DFT results

PBEsol ΔSCF on r2SCAN+rVV10 geometries run on clean Cu(111), surface Cu atom (bonded to 9 Cu, and to I of the adsorbate; level with the adsorbate-free surface's top heavy atom; one of 8 alike) beside reacted GaI3 (split into GaI (on Cu) and 2 × I (on Cu)), adsorbed at an areal density of 1.14/nm² (remark: its lab check passed, but had no case like this; other products may be lower) finished: core-level Cu 2p3/2 binding energy (from the Fermi level, calibrated to one measured line) = 932.70 eV, core-level Cu 2p3/2 binding-energy shift (relative to the substrate's own line) = -0.11 eV